1. Rb2CuAuCl2Br4 in I4/mmm, at 0.5 GPa: PBE0 computed smallest direct gap 1.704 eV
2. BiSb3S2Se2Te2 in Pm, uniaxially strained by -3.6% along [100]: HSE06+D3 longest distance from Se to its first shell of neighbours 3.041 Å, mean transverse strain 1.145 %
3. Pd2Zn3 in P-3m1: GGA-PBEsol density of states within about 0.2 eV of the Fermi level 0.370 states/eV per atom
4. Mn5FePt2Ni8 in P-1, -2% biaxial strain in the (001) plane: SevenNet-l3i5 (machine-learned potential) volume 11.9 Å³/atom